optB88-vdW predicts that 4H-SiC (P63mc) (started as P63mc (form 1)) (remark: doubtful: it includes the strain energy of another functional's geometry) has an energy relative to the R3m structure of 0.57 meV/atom.